DFT results

r2SCAN, harmonic predicts that rhombohedral BaNb2O3(PO4)2 (R32) has a lowest optical phonon at Γ (negative if imaginary) by r2SCAN of 64 cm⁻¹, a highest phonon at Γ without the LO shift by r2SCAN of 1189 cm⁻¹, a lowest phonon among the waves that double the cell (negative if imaginary) by r2SCAN of 43 cm⁻¹, a most imaginary phonon (negative, or 0 if there is none) by r2SCAN of 0 cm⁻¹, a top of the phonon spectrum by r2SCAN of 1191 cm⁻¹ and a mean phonon frequency by r2SCAN of 443 cm⁻¹.